Simulation summary

We ran r2SCAN on SrLaCoO4 (I4mm) and found that its density is 6.54 g/cm³, its energy above competing phases is -18 meV/atom and its cohesive energy is 5.82 eV/atom.